Calculated properties

1. KF3 in P4/mbm, #127: G0W0@r2SCAN (without spin-orbit coupling, for such light atoms) computed minimum direct band gap (G0W0+SOC) 6.79 eV, computed energy difference between the lowest direct and fundamental quasiparticle gaps (G₀W₀ including spin–orbit coupling) 0.00 eV
2. Li2Pt2H3 in Pmmm, #47: DFT (r2SCAN) electrical resistivity at 300 K 3.5 micro-ohm cm
3. SrHfSeS2 in Pnma: r2SCAN+rVV10 crystallographic density D_x 5.76 g cm⁻³, E_coh per atom 5.54 eV atom⁻¹
4. HgSCN in Pnnm, #58: r2SCAN, of the electrons alone, at long wavelengths index of refraction 2.067, birefringence 0.714
5. Cu3ScCl6 in R-3, #148: DFT (r2SCAN) average volume per atom 23.2 Å³/atom
6. Ba2Sr2Ti3GeO12 in R-3m, #166: a symmetry test for piezoelectricity largest ratio of the squared effective piezoelectric coefficient e31,f to the absolute permittivity 0.0 GPa, hydrostatic piezoelectric strain constant 0.0 pC/N, maximum shear-mode piezoelectric charge coefficient 0.0 pC/N, maximum thickness-shear electromechanical coupling coefficient k² 0.0 %
7. indium orthovanadate-III: hybrid DFT (HSE06) computed lowest direct bandgap 4.70 eV
8. CsHSe in P4/nmm, #129: DFT (r2SCAN) average volume per atom 29.6 Å³/atom
9. Tb4O3Cl6 in P-31m, #162: r2SCAN+rVV10 E_form -3.26 eV atom⁻¹
10. LiSbO2 in C2/c, #15: DD-r2SCANH with spin-orbit coupling computed band-gap energy 2.43 eV
11. rock-salt scandium(II) oxide: r2SCAN, for the best-conducting or the mean polarisation energy ħω_pl of the lowest plasma resonance (highest-conductivity or mean polarisation) 4.16 eV
12. HfNiAs in Pnma, #62: PBE, from the Fermi surface ⟨ω_p⟩ 2.68 eV
13. AgCrGeS4 in Pm, #6: DFT (r2SCAN) maximum local moment m_max 2.66 Bohr magnetons, magnetization 0.00 T, energy change from FM to the most stable non-FM ordering -38 meV per magnetic atom
14. 2H-molybdenum(IV) telluride: DFT (r2SCAN) ε_elec from r2SCAN 15.30; vs experiment: electronic permittivity 20.3 (2H, in the basal plane, infrared reflectivity)
15. LiInI in Cmcm: r2SCAN+rVV10 net spin moment 0.00 μ_B/atom
16. thallium(I) metaphosphate (TlPO3) in P-421c, #114: DFT (r2SCAN) electronic contribution to the dielectric constant 3.41